{"formula": "amorphous In-Ga-Zn oxide (In:Ga:Zn = 3:2:1)", "case": "Zn atom (bonded to 5 O; 3.73 Å from the defect) at interstitial H (charge -1; as H on metal; nearest metals Ga at 1.6 Å, Zn at 1.8 Å, Ga at 2.9 Å, Ga at 3.2 Å and In at 3.4 Å)", "xc": "r2SCAN meta-GGA", "remark": "not checked against measurements; a learned potential made the glass; usually not the lowest form at this charge; without the cell's charged background, about 0.2 eV higher per unit of positive charge; with the core hole its sign may differ", "initial-state ΔBE(Zn 1s) vs. the Zn mean in the defect-free film [eV]": -0.19, "defect-induced initial-state shift in the Zn 1s binding energy of the same atom [eV]": -0.05}
{"formula": "amorphous In-Zn-O with In:Zn = 1:5", "case": "In atom (bonded to 6 O; 3.59 Å from the defect) at an O vacancy (charge +2; the missing O was bonded to 4 Zn; nearest metals Zn at 2.2 Å, Zn at 2.2 Å, Zn at 2.3 Å, Zn at 2.6 Å and In at 2.9 Å)", "xc": "r2SCAN meta-GGA", "remark": "not checked against measurements; a learned potential made the glass; without the cell's charged background, about 0.2 eV higher per unit of positive charge; with the core hole its sign may differ", "initial-state ΔBE(In 1s) vs. the In mean in the defect-free film [eV]": -0.47, "defect-induced initial-state shift in the In 1s binding energy of the same atom [eV]": -0.19}
{"formula": "gas-phase formation of In(SiCl3)F2 and SiCl3F from InF3 and Si2Cl6 by silylation", "xc": "ωB97M-V//ωB97X-D3(BJ)", "remark": "not checked against measurements", "reaction enthalpy ΔH_r (298 K) [kJ mol⁻¹]": -148.4, "Gibbs free energy of reaction at 100 °C and 1 bar [kJ mol⁻¹]": -154.7, "Gibbs free energy of reaction at 200 °C and 1 bar [kJ mol⁻¹]": -156.4, "Gibbs free energy of reaction at 300 °C and 1 bar [kJ mol⁻¹]": -158.2, "Gibbs free energy of reaction at 400 °C and 1 bar [kJ mol⁻¹]": -160.1}
{"formula": "4-atom platinum nucleus on the surface of monolayer MoTe2", "case": "no reaction with the surface", "xc": "r2SCAN+rVV10", "remark": "this method missed its lab check", "energy of the non-flat (heaped or upright) geometry referenced to the flat-lying geometry [eV]": -0.88}
{"formula": "cubic BN (F-43m) with O on 6.25% of the N sites (5.3×10²¹ cm⁻³)", "case": "periodic array of neutral dopants, at the undoped r2SCAN lattice, no spin-orbit coupling", "xc": "TASK on r2SCAN geometries", "remark": "the same calculation in HSE06 missed its lab check; the Fermi level is uncertain", "E_F − E_V [eV]": 6.317}
{"formula": "GaMe3 adsorbed on bare monoclinic WO3(001)", "case": "adsorbed without dissociation, 0.92/nm²", "xc": "HSE06-D3//r2SCAN+rVV10", "remark": "not checked against measurements; at best metastable, as a reacted form is lower in r2SCAN+rVV10", "ΔE_ads (negative means binding) [eV]": -0.82}
{"formula": "amorphous Ga-Zn-O with Ga:Zn = 1:5", "case": "Zn atom (bonded to 4 O; 2.93 Å from the defect) at interstitial H (charge -1; as a hydroxyl; nearest metals Zn at 2.3 Å, Zn at 2.4 Å, Zn at 2.5 Å, Ga at 2.5 Å and Zn at 2.7 Å)", "xc": "LAK on r2SCAN geometries", "remark": "such values missed their lab check; a learned potential made the glass; metals trap two of the electrons, and in HSE06 such forms are almost never as stable as charge +1; includes a lasting rearrangement of the glass", "C_Q (e²qQ/h) of ⁶⁷Zn [MHz]": 21.9}
{"formula": "InF3 surface with (01-12) orientation", "case": "ligand transfer F* + SiBr4 → Br* + SiFBr3, which hands Br to a top In atom (originally bonded to 6 F), 1.17 nm² slab cell", "xc": "r2SCAN+rVV10", "d(Br–In) of the new bond in the product [Å]": 2.69}
{"formula": "gaseous MoF2Cl2", "case": "name: dichlorodifluoromolybdenum", "xc": "G0W0@ωB97X-D3(BJ)//ωB97X-D3(BJ)", "remark": "not checked against measurements", "IE of occupied level 13, numbered from the top with degenerate levels merged [eV]": 15.8, "IE of occupied level 14, numbered from the top with degenerate levels merged [eV]": 16.2, "IE of occupied level 15, numbered from the top with degenerate levels merged [eV]": 16.6, "IE of occupied level 16, numbered from the top with degenerate levels merged [eV]": 16.9, "IE of occupied level 17, numbered from the top with degenerate levels merged [eV]": 25.3, "IE of occupied level 18, numbered from the top with degenerate levels merged [eV]": 36.4}
{"formula": "diffusion of subsurface F toward the Si-terminated NiSi2(111) surface", "case": "3 F* per cell, areal density 5.9 nm⁻², weakest-binding F emerging from its minimum-energy site ≤ 2.58 Å deep to its minimum-energy surface site, other F* staying adsorbed", "xc": "BEEF-vdW on rescaled rev-vdW-DF2 geometries", "remark": "not checked against measurements; a whole plane shifted sideways, so it may depend on the slab's size; the saddle leads to a state with another adatom moved", "overall activation barrier E_a (not ZPE-corrected) [eV]": 0.79}
{"formula": "amorphous In-Ga-Zn oxide (In:Ga:Zn = 1:1:2)", "case": "O atom (neighbours Ga at 1.88 Å (which has 4 O), Zn at 1.94 Å (4 O), Zn at 2.03 Å (5 O), In at 2.26 Å (5 O)), defect-free, quenched sample 6, 1 eV broadening, energy scale calibrated to ZnO's measured peak", "xc": "r2SCAN with a full core hole", "remark": "such values missed their lab check; a learned potential made the glass", "E_onset (O K-edge, σ = 0.25 Mb) [eV]": 532.22, "center of gravity of the O K-edge absorption from 528 to 548 eV [eV]": 538.76, "O K-edge XANES peak energy (peak 1 of 4) [eV]": 535.1, "energy position of oxygen K-edge XANES peak 2 of 4 [eV]": 536.7, "O K-edge XANES peak position (peak 3 of 4) [eV]": 538.6, "O K-edge XAS peak position (4th of 4 peaks) [eV]": 542.9}
{"formula": "wurtzite AlN", "sg": "P63mc", "case": "Sc on Al's site next to Si on Al's site, charge -1, atom: N with 1 Si at 1.78 Å, 2 Al at 1.84 to 1.85 Å and 1 Sc at 2.14 Å, 1.8 Å from the defect", "xc": "r2SCAN ΔSCF", "remark": "such values missed their lab check", "N 1s core-electron binding energy shift (ΔCEBE) relative to the pristine lattice [eV]": -0.93, "N 1s initial-state CLS vs. defect-free bulk [eV]": -0.65, "screening contribution to the N 1s binding-energy shift with respect to the pristine crystal [eV]": -0.28}
{"formula": "Ru(C6H6)(chd) adsorbed on Ru(10-15) precovered with 5.9 CO per nm²", "case": "1.69 nm² cell, chd: 1,3-cyclohexadiene", "xc": "r2SCAN+rVV10//rev-vdW-DF2", "remark": "the same calculation in rev-vdW-DF2 missed its lab check on clean surfaces; an adsorbate's ring lies on the surface, and has nearly left its metal; an adsorbed state may be short-lived", "ΔE_ads relative to the clean surface (positive = weaker adsorption) [eV]": 0.08}
{"formula": "GaN", "case": "Mg-Be pair (Mg_Ga–Be_i), charge +1, atom: Be with 3 N at 1.66 to 1.71 Å, 1 Mg at 2.26 Å and 4 Ga at 2.26 to 2.60 Å, part of the defect", "xc": "r2SCAN ΔSCF", "remark": "such values missed their lab check, which had only other elements; functionals differ on Be's initial-state shifts", "initial-state term of ΔE_B(Be 1s) (reference: Be on the Ga site, defect charge -1) [eV]": 2.13, "final-state contribution to the Be 1s core-level shift relative to Be on the Ga site in charge state -1 [eV]": 0.00}
{"formula": "alpha-Al2O3", "sg": "R-3c", "case": "interstitial Ni, net spin 1 μB at charge +1 and 0 μB at charge 0", "xc": "HISS", "remark": "such values missed their lab check", "Franck–Condon relaxation energy in charge state +1 after a vertical transition from charge state 0 [eV]": 2.43, "Franck–Condon relaxation energy in charge state 0 after a vertical transition from charge state +1 [eV]": 2.12}
{"formula": "amorphous In-Zn oxide (In:Zn = 5:1)", "case": "O atom (bonded to 3 In and 1 Zn; 3.33 Å from the defect) at an O vacancy holding two H (charge 0; as two H on metals; the missing O was bonded to 3 In; nearest metals In at 1.8 Å, In at 2.2 Å, In at 2.3 Å, In at 3.1 Å and In at 3.3 Å)", "xc": "r2SCAN meta-GGA", "remark": "not checked against measurements; a learned potential made the glass; includes a lasting rearrangement of the glass; with the core hole its sign may differ", "initial-state ΔBE(O 1s) vs. the O mean in the defect-free film [eV]": 0.46, "defect-induced initial-state shift in the O 1s binding energy of the same atom [eV]": -0.08}
{"formula": "O at an interstitial site in amorphous In-Zn oxide (In:Zn = 1:3 at. ratio)", "case": "site where the defect resides as a peroxide in charge state 0, first O coordinated by Zn (1.98, 2.00 Å), second O by Zn (1.99 Å) and In (2.14 Å), Fermi level at the conduction band minimum, relative to ½O2", "xc": "HSE06 hybrid DFT", "remark": "a learned potential made the glass; not checked against measurements, and a related check on crystals missed; one site in one model", "E_f (q = 0) [eV]": 0.81}
{"formula": "TiSi2", "sg": "Cmcm", "case": "He interstitial (He_i), at 1 bar He, assuming no compound formation", "xc": "RPBE on rescaled r2SCAN geometries", "remark": "not checked against measurements", "log10 of the helium solubility (atoms per host atom) at 100 °C": -61.9, "log10 of the helium solubility (atoms per host atom) at 400 °C": -37.5, "log10 of the helium solubility (atoms per host atom) at 800 °C": -26.1}
{"formula": "orthorhombic Hf0.5Zr0.5O2 between TiN(111) electrodes with 5.6 more O per nm²", "case": "O atom (bonded to 1 Hf at 2.07 Å and 3 Ti at 2.09 to 2.34 Å; 2.9 Å from the defect's centre; 1.3 Å outside the electrode's outer plane that the polarization points towards) at Cl on N's site (0.9 Å into the electrode from the electrode's outer plane that the polarization points towards) in a stack", "xc": "PBEsol ΔSCF on r2SCAN geometries", "remark": "atoms' shifts narrowly missed their lab check; one small model of the interface; the oxide has a head-to-head domain wall; the shift's zero is unsure by a few tenths of an eV", "O 1s BE shift with respect to the mean pristine orthorhombic Hf0.5Zr0.5O2 line between 3 and 5.5 Å from the metal [eV]": -0.36, "initial-state part of the O 1s shift (relative to the mean line 3 to 5.5 Å from the metal in the orthorhombic Hf0.5Zr0.5O2 without the defect) [eV]": 0.19, "final-state (screening) part of the O 1s shift (relative to the mean line 3 to 5.5 Å from the metal in the orthorhombic Hf0.5Zr0.5O2 without the defect) [eV]": -0.55}
{"formula": "hydroxylated (111)-oriented MgO slab with 13.1 bridged OH groups per nm²", "case": "surface Mg atom (bonded to 5 O, and to F of the adsorbate; 1.1 Å below the adsorbate-free surface's top heavy atom; Mg-O 1.99 to 2.16 Å, Mg-adsorbate F 1.96 Å) beside reacted WF6 (split into F5OW (with O from the slab, with no bond to the surface) and F (on Mg)), at a coverage of 1.09/nm²", "xc": "PBEsol ΔSCF on r2SCAN+rVV10 geometries", "remark": "its lab check passed, but had no case like this; other products may be lower", "XPS chemical shift of Mg 2p3/2 from the substrate component [eV]": 0.37}
{"formula": "hfac adsorbed on Al/Cu-terminated θ-CuAl2(101)", "case": "hfac: hexafluoroacetylacetonate", "xc": "RPBE//rev-vdW-DF2", "remark": "the same calculation in rev-vdW-DF2 missed its lab check; the surface itself rearranges", "formation energy relative to H2O(g), CH4(g), HF(g) and H2(g) [eV]": 10.99}
{"formula": "intermediate of the gas-phase ligand exchange W((CH3)3CN)2(N(CH3)2)2 + BH3 → WH((CH3)3CN)2(N(CH3)2) + BH2N(CH3)2", "case": "on the singlet surface, new bonds made with the old ones still present", "xc": "ωB97X-D3(BJ)", "entropy relative to the separated reactants at 298 K and 1 bar [J/(mol K)]": -171.4, "length of the additional W-B bond between the two reactants [Å]": 2.56, "MBO(W–B) for the additional bond between reactants 1 and 2": 0.23, "total Hirshfeld charge of the reactant 1 fragment [e]": 0.25}
{"formula": "a-SiO2 (4.1 OH/nm²)", "case": "Mo atom (bonded to 5 Cl, and to O of the surface) of intact adsorbed MoCl5, at a coverage of 0.69/nm²", "xc": "r2SCAN+rVV10", "remark": "one small patch, and a learned potential made the glass; the surface is metastable, as it has a lower form", "minimum Mo–Cl bond length [Å]": 2.23, "longest Mo-Cl bond distance [Å]": 2.36, "interatomic distance of the Mo-O bond (adsorbate to substrate) [Å]": 2.23, "height h above the top non-H atom of the adsorbate-free slab [Å]": 2.1}
{"formula": "Li/Ta co-substituted GaN in the layered hexagonal phase, kept flat, with cation-site fractions of 8.33% and 8.33%, respectively", "case": "cell and ions relaxed to zero stress, single Ga40Li4Ta4N48 SQS cell", "xc": "GGA-PBEsol", "remark": "not checked against measurements", "total energy relative to the wurtzite structure [meV per formula unit]": 247.8}